Computed values

At the PBE0 level, cubic CsRbSbTlCl6 in F-43m shows a calculated E_gap of 2.5 eV.